First-principles data

According to transition-state theory on ωB97M-V//r²SCAN+rVV10, H2 adsorbed on a full inhibitor layer of octylphosphonic acid (bound by OctPO3H2 + OH* → PC8H18O3* + H2O; 0.7 per nm²) on methylated amorphous SiO2 (a model of SiOCH), with 2.8 Si-CH3 and 1.4 OH per nm² (1.45 nm² cell, gas at 10 Pa) (remark: r2SCAN+rVV10 missed its lab check on layers' densities and losses; one patch of a glass that a learned potential made; the slab may have a lower form) has a log10 of the equilibrium fractional coverage by the intact molecule at 250 °C, ignoring reactions of -7.0.